First-principles data

CoIrNi (space group No. 156), strained +3% in shear between [0001] and [11-20] | PBEsol (remark: doubtful) | DOS within ~0.4 eV of E_F 1.407 states/eV per atom | maximum local spin moment 1.606 Bohr magnetons | energy relative to the unstrained structure 4.089 meV per atom | tangential stress 3.638 GPa
Ca2OTe (space group R-3m) | SevenNet-0 (machine-learned potential) | volume per atom 22.9 A^3/atom
C3Ti4 (space group No. 166) | PBEsol | DOS within ~0.2 eV of E_F 0.743 states/eV per atom
GeSeTeZn (space group No. 187) | LDA | computed E_gap 0.00 eV
AuHO2, two-dimensional (2D) nanosheet, uniaxial ε = +1.5% along the shortest lattice translation | r2SCAN (remark: doubtful) | VBM depth below vacuum 6.71 eV
CrHf4Si (space group No. 124) | PBE | computed lowest unoccupied minus highest occupied band energy on the Brillouin-zone sampling grid (can exceed the band gap, 0 if smaller than 0.1 eV) 0.00 eV
Co4Fe2MnNi5 (space group No. 47), pressure: 8 GPa | PBEsol | maximum distance from Ni to its first-shell neighbors 2.442 Å | change in cell volume -3.538 %
Al2GaInS6 (space group No. 164) | PBEsol | electron effective mass 0.43 m0